DFT-r2SCAN run on NaHfF5 (space group Cmcm) finished: electronic permittivity = 2.05, lowest optical vibration at Γ = 45 cm⁻¹, highest vibration at Γ, with the longitudinal shift = 615 cm⁻¹
DFT-r2SCAN run on AgPaO3 (space group R-3c) finished: electronic permittivity = 5.20, lowest optical vibration at Γ = 43 cm⁻¹, highest vibration at Γ, with the longitudinal shift = 769 cm⁻¹, mean frequency of the polar vibrations = 118 cm⁻¹
DFT-r2SCAN run on silicon(IV) oxide (SiO2) (space group I-42d, no. 122) finished: electronic permittivity = 2.19 [experiment: SiO2 (phase not stated): electronic permittivity 2.3 (from n squared)]
DFT-r2SCAN run on K4HfTe3Cl2 (space group C2/m) finished: electronic permittivity = 4.85